- monoclinic Dy2 Ho1 Li3 Se6 in C2/m, No. 12: r2SCAN average Bader volume per Li atom 4.1 Å^3, average Bader volume per Dy atom 16.1 Å^3, average Bader volume per Ho atom 15.7 Å^3, average Bader volume per Se atom 36.0 Å^3
- tetragonal Mo4 V5 W1 in P4/mmm, No. 123: r2SCAN average Bader volume per V atom 10.6 Å^3, average Bader volume per W atom 18.9 Å^3, average Bader volume per Mo atom 17.8 Å^3
- spinel ZnGa2O4 in Fd-3m: r2SCAN average Bader volume per Zn atom 10.7 Å^3, average Bader volume per Ga atom 6.9 Å^3, average Bader volume per O atom 11.9 Å^3
- monoclinic C11H15Cl2NO2 in P21, No. 4: r2SCAN+rVV10 average Bader volume per C atom 9.4 Å^3, average Bader volume per H atom 5.5 Å^3, average Bader volume per O atom 18.5 Å^3, average Bader volume per N atom 12.2 Å^3, average Bader volume per Cl atom 32.0 Å^3
- triclinic C12H13O9Rb in P-1, No. 2: r2SCAN+rVV10 average Bader volume per Rb atom 27.3 Å^3, average Bader volume per H atom 4.3 Å^3, average Bader volume per C atom 6.7 Å^3, average Bader volume per O atom 16.7 Å^3
- hexagonal Co5 Si3 Zr1 in P63/m, No. 176: r2SCAN average Bader volume per Zr atom 13.0 Å^3, average Bader volume per Co atom 12.1 Å^3, average Bader volume per Si atom 11.5 Å^3
- KAuSe3 in C2/c: r2SCAN+rVV10 average Bader volume per K atom 21.7 Å^3, average Bader volume per Au atom 28.7 Å^3, average Bader volume per Se atom 30.2 Å^3
- triclinic Ba2 O7 V2 in P-1, No. 2: r2SCAN average Bader volume per Ba atom 24.1 Å^3, average Bader volume per V atom 7.4 Å^3, average Bader volume per O atom 16.3 Å^3